DFT results

CdHgZn$_2$S$_4$ in P3m1, no. 156, superlattice with a 1 + 1 repeat by revTPSS → m$_e$* 0.13 m₀
ZnHgS$_2$ in P3m1, no. 156 by GLLB-SC → m$_e$* 0.12 m₀
BaSrZr$_2$O$_6$ in P4/mmm, no. 123 by PBE → m$_e$* 0.47 m₀
BaPBr in Cc, no. 9 by LDA (remark: doubtful: the gap is so narrow that the bands may be inverted) → m$_e$* 0.26 m₀
rock salt CsCl by r2SCAN → m$_e$* 0.42 m₀
AlInPBr in Pm, no. 6, superlattice with a 2 + 2 repeat by PBEsol → m$_e$* 0.34 m₀
PdPtAs$_4$ in C2, no. 5, superlattice with a 2 + 2 repeat by PBEsol (remark: doubtful: the k-points may have missed a band edge, or a crossing of bands) → m$_e$* 0.14 m₀
AgAlSeS in P$\bar{4}$, no. 81, superlattice with a 2 + 2 repeat by PBEsol → m$_e$* 0.16 m₀
Ga$_6$P$_5$As in Cm, no. 8 by PBEsol (remark: doubtful) → m$_e$* 0.32 m₀
KNaLi$_2$Te$_2$ in Pmma, no. 51, superlattice with a 1 + 1 repeat by LDA → m$_e$* 0.23 m₀
Na4SiGeO6 in Cm, 1 + 1 superlattice by LDA → m$_e$* 0.44 m₀
SnGe$_3$TeSe$_2$S in Pm, no. 6, superlattice with a 1 + 1 repeat by SCAN → m$_e$* 0.25 m₀
MoWSe$_2$Te$_2$ in P$\bar{6}$m2, no. 187, superlattice with a 1 + 1 repeat by optB88-vdW → m$_e$* 0.74 m₀
Na2TaNbO6 in R3 by PBEsol (remark: doubtful: the result may have an error that comes from the set-up or the analysis) → m$_e$* 0.69 m₀
In$_2$Ga$_2$SSe$_3$ in P3m1, no. 156 by PBE+D3(BJ) → m$_e$* 0.10 m₀
HCdOBr in P6$_3$mc, no. 186 by PBE → m$_e$* 0.25 m₀
ScYInGaN$_4$ in R3m, no. 160, superlattice with a 1 + 1 repeat by PBEsol → m$_e$* 0.35 m₀
GeSSe in P3m1, no. 156 by r2SCAN+D3(BJ) → m$_e$* 0.36 m₀
In3AlP4 in Cm by revPBE → m$_e$* 0.09 m₀
Cd3STeSe in Pmm2, 1 + 1 superlattice by PBEsol → m$_e$* 0.06 m₀
SrS$_2$ in I4/mmm, no. 139 by optB88-vdW → m$_e$* 1.14 m₀
SrCaNCl in R3m, no. 160 by r2SCAN+rVV10 → m$_e$* 0.55 m₀
Cd$_4$S$_2$TeSe in Pm, no. 6, superlattice with a 1 + 1 repeat by mBJ → m$_e$* 0.21 m₀
NaLiSb$_2$Se$_4$ in P2$_1$/m, no. 11, superlattice with a 2 + 2 repeat by PBE → m$_e$* 0.08 m₀